| compound | space group | functional | least direct gap in r2SCAN, from whose bands the model starts [eV] |
|---|---|---|---|
| K2In2Te3 | C2/m | r²SCAN | 1.35 |